Calculated properties

When AgTe₂ (space group #58) is calculated with DFT (r2SCAN), the average volume per atom is 29.4 Å3/atom.
We ran a learned potential, Reuss's bound at 300 K, on a structure that the potential relaxed and DFT didn't on Y₂Ag₂Sn (space group #127) and found that its MLFF Reuss bound on the bulk modulus at T = 300 K is 74.7 GPa.
We ran DFT (r2SCAN) on Nb₄CoBe (space group #5) and found that its E_form is -0.10 eV atom⁻¹.
When Ca₃Y₅P₄ (space group #123) is calculated with DFT (r2SCAN), the average volume per atom is 29.5 Å3/atom.
When MoH₂ (space group #186) is calculated with anisotropic Eliashberg theory in PBEsol, the critical temperature within the anisotropic Migdal–Eliashberg formalism is 0.9 K.
When LiYS₂ (space group #164) is calculated with DFT (r2SCAN), the average volume per atom is 20.8 Å3/atom.
When LiCaYN₂ (space group #156) is calculated with r²SCAN+rVV10 (remark: without LO-TO splitting), the highest-frequency Γ mode without LO–TO splitting is 563 cm-1.
When LaAu5 (space group F-43m) is calculated with DFT (r2SCAN), the crystal density is 15.26 g/cm^3, the atomization energy per atom is 4.04 eV atom⁻¹ and the density of states at the Fermi energy is 0.51 per eV per atom.
Experimentally, In2Se3 (phase not stated) has a formation enthalpy of -82 kcal/mol, or -0.711 eV/atom (298 K). We ran rev-vdW-DF2 on β-In₂Se₃ (space group #166) and found that its E_form is -0.48 eV atom⁻¹.
When ScOCl (space group #59) is calculated with r²SCAN+rVV10, the ε_s is 8.8.
When CaTlP (space group #129) is calculated with r²SCAN+rVV10, the total magnetic moment per atom is 0.00 μ_B/atom.
We ran r²SCAN+D4 on GePSeS₂ (space group #14) and found that its total magnetic moment per atom is 0.00 μ_B/atom.
When BaCd₂Pb₂ (space group #139) is calculated with DFT (PBEsol), the E_form is -0.35 eV atom⁻¹.
We ran r²SCAN+rVV10 on PbSnTe₂ (space group #166) and found that its crystal density is 7.28 g/cm^3 and its atomization energy per atom is 3.25 eV atom⁻¹.
When Nb₅Ge₂B (space group #140) is calculated with r²SCAN, from the Fermi surface, the mean plasma frequency is 3.35 eV.
We ran hybrid DFT (HSE06) on Li₂TeCl₆ (space group #136) and found that its theoretical bandgap energy is 3.39 eV.
When Rb₃In₈ (space group #139) is calculated with r²SCAN+rVV10, the total magnetic moment per atom is 0.00 μ_B/atom.
We ran DFT (PBE) on Sc4SnN3 (space group P3m1) and found that its E_form is -1.59 eV atom⁻¹.
We ran DFT (r2SCAN) on LaBAs₂ (space group #122) and found that its E_form is -0.61 eV atom⁻¹.
We ran isotropic Eliashberg theory in PBEsol on LiRh₆SiB₃ (space group #187) and found that its superconducting transition temperature from isotropic Eliashberg theory is 1.3 K.
We ran r²SCAN+rVV10 on NaVWO₆ (space group #146) and found that its E_form is -2.39 eV atom⁻¹.
We ran r²SCAN, averaged at 300 K on Li₂BaTa₂O₇ (space group #139) and found that its direction-averaged hole mass is 2.56 m_0.
When Pb₂SeBr₂ (space group #164) is calculated with r²SCAN+rVV10, the crystal density is 6.66 g/cm^3, the energy relative to the most stable decomposition products is 33 meV atom⁻¹ and the atomization energy per atom is 3.24 eV atom⁻¹.
When NaRuAs (space group P4/nmm) is calculated with DFT (r2SCAN), the ρ_ph(300 K) along the best-conducting direction (r2SCAN) is 15.12 μΩ·cm, the r2SCAN electrical resistivity anisotropy ratio (max/min) is 42.06, the Ziman resistivity ρ_e-ph at T = 77 K (r²SCAN) is 3.42 μΩ·cm, the r2SCAN relative temperature coefficient of the electron-phonon resistivity, d(ln ρ)/dT, at 300 K is 0.36 % per K, the electron momentum relaxation time at 300 K (Drude model) is 27.0 fs and the r2SCAN plasma frequency is 2.84 eV.